Calculated properties

We ran rev-vdW-DF2 on the band of the Hf-C stretch of CH3 bonded to Hf (mixed with the torsion of OH bonded to Si; one mode per cell) at the reacting site after the step O-H* + Hf(MeCp)2Me(OMe) → O-Hf(MeCp)2Me* + MeOH on α-cristobalite SiO2(101) with 4.9 single silanols per nm² (1.6 nm² cell) (remark: such values missed their lab check in r2SCAN+rVV10; the product may have lower forms) and found that its harmonic vibrational wavenumber ν̃ is 450 cm-1.